DFT results

1. InLiSe3Zr (space group P21/m, monoclinic): r²SCAN average electron effective mass 0.94 m₀
2. Pb3Se6Sn2 (space group C2, monoclinic): HSE average electron effective mass 0.41 m₀